## am-InGaZnO4, O atom (bonded to 1 In, 1 Ga and 2 Zn; 3.28 Å from the defect) at an O vacancy (charge 0; the missing O was bonded to 2 Ga and 2 Zn; nearest metals Ga at 1.4 Å, Zn at 1.6 Å, Zn at 2.3 Å, Ga at 2.4 Å and Zn at 3.5 Å)
DFT-r2SCAN results
remark: not checked against measurements; a learned potential made the glass; with the core hole its sign may differ
initial-state O 1s core-level binding energy shift relative to the O average in the defect-free film: 0.08 eV
change in the atom's initial-state O 1s binding energy on introducing the defect: -0.05 eV